formula & symmetry & case & theory & remark & result \\
\hline
cubic Ta & Im-3m & 3 GPa & revPBE & - & D(E) averaged from about 0.2 eV below to about 0.2 eV above E$_F$ 1.345 states/eV per atom; mean Fermi velocity ⟨v$_F$⟩ 5.863 10⁵ m/s \\
PdIr & R-3m & -2.4% biaxial strain in the (0001) plane & PW91 & - & D(E) averaged from about 0.2 eV below to about 0.2 eV above E$_F$ 1.253 states/eV per atom; mean Fermi velocity ⟨v$_F$⟩ 4.038 10⁵ m/s \\
NiAs-type MoN & - & - & DFT-LDA & - & D(E) averaged from about 0.2 eV below to about 0.2 eV above E$_F$ 0.473 states/eV per atom; mean Fermi velocity ⟨v$_F$⟩ 6.897 10⁵ m/s \\
tetragonal Al-Cu compound Al$_2$Cu & I4/mmm & 9 GPa & DFT (PBE) & - & D(E) averaged from about 0.2 eV below to about 0.2 eV above E$_F$ 0.362 states/eV per atom \\
Ca2CuSbO4 & P4/mmm & - & r2SCAN+D3(BJ) & - & D(E) averaged from about 0.2 eV below to about 0.2 eV above E$_F$ 0.216 states/eV per atom \\
Cd5S2Se3 & C2/m & +6.75% shear strain between [100] and [010] & rSCAN & doubtful & D(E) averaged from about 0.2 eV below to about 0.2 eV above E$_F$ 0.032 states/eV per atom \\
orthorhombic V-Pt-Ni compound VPtNi & Imm2 & ε$_{biax}$ = -2.4% in the (010) plane & DFT (PBE) & - & D(E) averaged from about 0.2 eV below to about 0.2 eV above E$_F$ 0.792 states/eV per atom; mean Fermi velocity ⟨v$_F$⟩ 3.813 10⁵ m/s; E$_{strained}$ − E$_{unstrained}$ 12.37 meV atom⁻¹; mean biaxial stress (tension positive) -6.752 GPa \\
tetragonal yttrium magnesium bismuth antimonide YMgBiSb & P4/nmm & - & DFT (PBE) & - & D(E) averaged from about 0.2 eV below to about 0.2 eV above E$_F$ 0.544 states/eV per atom \\
monoclinic Ru-Co compound RuCo & C2/m & - & DFT-LDA & - & D(E) averaged from about 0.2 eV below to about 0.2 eV above E$_F$ 1.308 states/eV per atom; mean Fermi velocity ⟨v$_F$⟩ 3.078 10⁵ m/s; spin polarization near the Fermi level 8.75 %; maximum local spin moment 0.936 μ_B \\
rhombohedral hafnium titanium vanadium nitride HfTi$_3$VN$_5$ & R3m & - & r2SCAN meta-GGA & - & D(E) averaged from about 0.2 eV below to about 0.2 eV above E$_F$ 0.483 states/eV per atom \\
cubic Li-Pt compound LiPt$_7$ & Fm-3m & - & DFT (PBEsol) & - & D(E) averaged from about 0.2 eV below to about 0.2 eV above E$_F$ 1.119 states/eV per atom \\
trigonal Pd$_3$CoSe$_2$Te$_2$ & P3m1 & - & DFT (PBE) & - & D(E) averaged from about 0.2 eV below to about 0.2 eV above E$_F$ 0.728 states/eV per atom \\
tetragonal Mo-Al compound Mo$_3$Al$_5$ & P4/mmm & +1.5% [110]/[001] shear strain & DFT (PBE) & - & D(E) averaged from about 0.2 eV below to about 0.2 eV above E$_F$ 0.707 states/eV per atom; E$_{strained}$ − E$_{unstrained}$ 0.858 meV atom⁻¹; shear stress τ 1.191 GPa \\
MoSb2 & Pnnm & - & DFT (PBEsol) & - & D(E) averaged from about 0.2 eV below to about 0.2 eV above E$_F$ 0.855 states/eV per atom \\
TaNbP2 & Pmm2 & - & r2SCAN+rVV10 & doubtful & D(E) averaged from about 0.2 eV below to about 0.2 eV above E$_F$ 0.087 states/eV per atom \\
zinc blende Sn$_{0.5}$Ge$_{0.5}$ & - & uniaxial [111] strain of -1% & RPBE & - & D(E) averaged from about 0.2 eV below to about 0.2 eV above E$_F$ 0.044 states/eV per atom \\
trigonal Na$_4$PNF$_2$ & P3m1 & 3 GPa & DFT-LDA & - & D(E) averaged from about 0.2 eV below to about 0.2 eV above E$_F$ 0.164 states/eV per atom \\
orthorhombic Ti-Ta-Al compound TiTaAl$_2$ & Cmmm & - & WC & - & D(E) averaged from about 0.2 eV below to about 0.2 eV above E$_F$ 0.615 states/eV per atom; mean Fermi velocity ⟨v$_F$⟩ 4.410 10⁵ m/s \\
tetragonal rubidium lanthanum ruthenium oxide RbLaRu$_2$O$_6$ & P4/mmm & - & DFT (PBE) & - & D(E) averaged from about 0.2 eV below to about 0.2 eV above E$_F$ 0.697 states/eV per atom; spin polarization near the Fermi level 11.63 %; maximum local spin moment 0.236 μ_B \\
cubic Mn-Fe-Co compound MnFeCo$_6$ & Fm-3m & cell parameters taken from MnFePd$_6$ & DFT (PBE) & - & D(E) averaged from about 0.2 eV below to about 0.2 eV above E$_F$ 1.489 states/eV per atom; spin polarization near the Fermi level -75.81 %; maximum local spin moment 3.559 μ_B \\
monoclinic rhodium silicide RhSi & P2$_1$/c & uniaxial [001] strain of -3.6% & DFT (PBE) & doubtful: the average over energy may be far from the value at the Fermi level itself, and can even change the other way & D(E) averaged from about 0.2 eV below to about 0.2 eV above E$_F$ 0.085 states/eV per atom \\
trigonal NbMoS$_3$Se & P3m1 & +2.4% biaxial (10-10) strain at constant perpendicular cell length & GFN1-xTB (tight binding) & - & D(E) averaged from about 0.2 eV below to about 0.2 eV above E$_F$ 0.788 states/eV per atom; E$_{strained}$ − E$_{unstrained}$ 7.094 meV atom⁻¹; mean biaxial stress (tension positive) 2.497 GPa \\
tetragonal Ru-Fe-Al compound RuFeAl$_2$ & P4/mmm & - & RPBE & - & D(E) averaged from about 0.2 eV below to about 0.2 eV above E$_F$ 0.912 states/eV per atom; mean Fermi velocity ⟨v$_F$⟩ 3.490 10⁵ m/s; spin polarization near the Fermi level -53.15 %; maximum local spin moment 0.955 μ_B \\
TaMo3C4 & Cmmm & - & DFT (PBE) & - & D(E) averaged from about 0.2 eV below to about 0.2 eV above E$_F$ 0.552 states/eV per atom \\